Simulation summary

| Formula | Symmetry | System | Theory | Remark | Result | experiment |
|---|---|---|---|---|---|---|
| Ir3Si | I4/mcm | (101) surface, 4.4 Å film | HSE06 | - | work function Φ 5.13 eV | - |
| Ag12In6Sn | R-3 | neutral In vacancy, 38-atom cell | HSE06 | - | mean density of states in a window of roughly ±0.4 eV centred on EF 0.300 states/eV per atom | - |
| Ba1 N3 W1(010) surface | No. 12 | 5.8 Å film | HSE06 | - | average nearest-neighbour interatomic distance 1.885 angstrom; z_max − z_min of the slab's atomic positions 4.324 angstrom; shortest interatomic distance d_min 1.307 angstrom | - |
| BaSrHfZrO6 | P21 | Sc substituting for Ba, 1 in 4 | LDA | doubtful | cell spin magnetic moment 0.478 μB; largest on-site spin moment 0.256 μB | - |
| Pb4 S3 Se1 | No. 2 | - | HSE06 | - | calculated maximum bandgap in the neighbourhood of the Fermi energy 0.864 eV; calculated energy separation between the highest filled and lowest empty states 0.864 eV | - |
| Mg3Pt2PdGa3 | P-62m | (10-10) surface, 18.1 Å film | HSEsol | - | calculated band gap 0.00 eV | - |
| Br1 Cl3 Zn2 | No. 25 | Cd on the Zn site (next to 2 Br and 2 Cl), 1 in 8 | r2SCAN+D3(BJ) | - | lattice parameter a 3.739 angstrom; unit cell dimension b 3.770 angstrom; unit cell dimension c 10.85 angstrom; mean distance between the dopant and its 4 nearest neighbours 2.537 angstrom; ΔV_atom/V_atom 2.357 % | - |
| P1 S2 Zr2 | No. 166 | isolated sheet, 1 layer | HSE06+D3(BJ) | doubtful: it includes the strain energy of another functional's geometry | enthalpy of formation -1.63 eV/atom | - |
| Au1 Mg4 Pd5(101) surface | No. 123 | 12.6 Å film | r2SCAN+SOC | doubtful: it includes the strain energy of another functional's geometry | surface formation energy 1.47 J/m2 | - |
| Cu1 Ga1 Zr1 | No. 187 | - | HISS | - | mean density of states in a window of roughly ±0.2 eV centred on EF 0.186 states/eV per atom | - |
| V | Im-3m | (111) surface, 3.4 Å film | r2SCAN+D3(BJ) | - | work function Φ 4.20 eV | V (Im-3m): work function = 4.3 eV (bulk) |
| Co1 Ir2 V1 | No. 123 | neutral antisite Ir on the vanadium sublattice, 32-atom cell, from the pure elements | r2SCAN | - | defect formation energy 2.59 eV | - |
| Au2 Pd5 Sb1 | No. 139 | - | PET-OMat-S (machine-learned potential) | - | elastic stiffness c44 61.22 GPa; Poisson's ratio from the Hill-averaged bulk and shear moduli 0.392; longitudinal sound velocity vl (polycrystalline) 3.832 km s⁻¹; polycrystalline transverse sound velocity 1.617 km s⁻¹; θD from the mean sound velocity 213.6 K | - |
| Al4 Mo11 Nb1 | No. 38 | neutral antisite Nb on the Mo sublattice (site 1 of 6), 32-atom cell, from the pure elements | r2SCAN+SOC | doubtful: it includes the strain energy of another functional's geometry | defect formation energy -0.07 eV | - |
| Au1 N1 Sr2(11-20) surface | No. 166 | 5.7 Å film | r2SCAN | - | average nearest-neighbour interatomic distance 2.623 angstrom; z_max − z_min of the slab's atomic positions 4.330 angstrom; shortest interatomic distance d_min 2.352 angstrom | - |
| Hf3Se | Cmcm | (010) surface, 10.2 Å film | HSE06 | - | calculated band gap 0.00 eV | - |
| Hg3STe2 | Cmc21 | - | Stillinger-Weber (force field) | - | V/N 30.5 A^3/atom | - |
| Al1 Sc2 Y1(110) surface | No. 99 | 7.0 Å film | PBEsol | - | surface formation energy 1.21 J/m2 | - |
| Au1 Ca1 Sr1 Zn1(010) surface | No. 38 | 8.6 Å film | PBEsol | - | mean density of states in a window of roughly ±0.2 eV centred on EF 0.666 states/eV per atom | - |
| Al1 O3 Sn1(11-20) surface | No. 162 | 5.0 Å film | HSE06 | - | ionisation energy 7.65 eV | - |
| As1 Au1 Sn1 | No. 1 | neutral vacancy on the Sn sublattice, 36-atom cell, from the pure elements | PBEsol | doubtful | defect formation energy 1.44 eV | - |
| Ba1 Sb1 Tl1 | No. 186 | - | HSE06 | - | calculated direct band gap 1.449 eV | - |
| Ga1 S6 Y3 | No. 36 | - | PBEsol | - | enthalpy of formation -1.82 eV/atom | - |
| α-CuGaO₂ | - | Te on the Cu site, 14.3% Te | SCAN+rVV10 | - | cell spin magnetic moment 1 μB; largest on-site spin moment 0.201 μB | - |